DFT results

r²SCAN predicts that Ru incorporated on the Ir sublattice in Cu3Au-type VIr<sub>3</sub> (on 1 of 24 sublattice sites) has a lattice parameter a of 3.808 angstrom, a mean distance between the dopant and its 12 nearest neighbours of 2.683 angstrom and a lattice volume change on a per-atom basis of -0.118 %. MEAM (force field) gives Co<sub>6</sub>Pd in R-3m a lowest optical-branch frequency at the BZ center (negative for an imaginary mode) of 64.42 cm-1. HSE06+D3(BJ) gives Nb<sub>5</sub>O<sub>2</sub> in I4/mmm a calculated band gap of 0.00 eV. HSE gives neutral Ta on the Ru site (next to 10 Ru and 2 Ta) in TaRu<sub>5</sub> in C2/c (36 atoms/cell) a DOS within ~0.4 eV of E<sub>F</sub> of 0.745 states/eV per atom.